First-principles data

compound, space group, case, measured, theory, remark, CBM depth below vacuum [eV]
ZrSiO4, -, "(001) film, about 8 Å thick", -, HSE06@PBE, -, 2.46
Hf2TiSnS8, P2/m, "sheet, 2 layers", -, revPBE, -, 5.75
KBiS2, R-3m, "(11-20) surface, 10.2 Å film", -, r²SCAN+rVV10, -, 3.07
BaAg2S2, P-3m1, "(11-20) surface, 8.8 Å film", -, HSE06@PBE, -, 2.78
monoclinic TiSnPtSe6, #8, "ultrathin sheet, 3 layers", -, PBE+D3(BJ), -, 4.89
monoclinic HfZr2SnS8, #8, "ultrathin sheet, 1 layer", -, PBE+D3(BJ), -, 5.56
KCaCO3F, P-6m2, "(11-20) surface, 12.9 Å film", -, r²SCAN+D3(BJ)-ATM, -, 1.33
ordered In0.5Ga0.5Te, -, ultrathin sheet, -, MS2, -, 3.83
ordered HfSTe0.25Se0.75, -, ultrathin sheet, -, RPBE, doubtful, 5.01
cubic aluminium arsenide, -, "(110) slab, 10.0 Å film", "AlAs (zincblende, F-43m): electron affinity 3.5 eV (298 K)", r2SCAN meta-GGA, -, 4.44
beta-trisilicon tetranitride, -, "(0001) slab, 5.8 Å film", Si3N4 (amorphous): electron affinity 2.1 eV, GGA-PBEsol, -, 3.92
orthorhombic ordered Ge0.5Si0.5O2, #65, "(010) slab, 6.2 Å film", -, DFT-LDA, -, 6.08
Tl2CdSnTe4, I-42m, "(100) surface, 13.0 Å film", -, r²SCAN+rVV10, -, 4.52
α′-digallium trisulfide, #9, "(010) slab, 6.4 Å film", -, DFT-LDA, -, 4.16
Cd2ZnS2Se, I-4m2, "(100) surface, 8.1 Å film", -, r2SCAN meta-GGA, -, 4.03
monoclinic W2MoS6, #8, "ultrathin sheet, 1 layer", -, rev-vdW-DF2, -, 4.07
boron nitride (BN), -, "neutral vacancy on the B sublattice (V_B) in a sheet, 32-atom cell", -, GGA-PBE, -, 5.77
rhombohedral MgSnAs2, #160, "(11-20) slab, 4.3 Å film", -, GGA-PBE, -, 4.13
trigonal Mg2H2O3, #164, "ultrathin sheet, 3 layers", -, PBE+D3(BJ), -, 1.01
Bi3SbS2Te4, Cm, "(010) surface, 8.4 Å film", -, PBE+D4, -, 4.14
tetragonal SiHfO4, #125, "(100) slab, 10.1 Å film", -, HSE06@PBE, -, 2.86
VSn2S3Se3, Cm, "sheet, 1 layer", -, r²SCAN+rVV10, doubtful, 5.80
orthorhombic silicon(IV) oxide (SiO2), #33, "(100) slab, 12.7 Å film", SiO2 (phase not stated): electron affinity 0.9 eV, GGA-PBEsol, -, 4.53
alpha-quartz beryllium difluoride, -, "(0001) slab, 8.7 Å film", -, HSE06@PBE, -, 2.10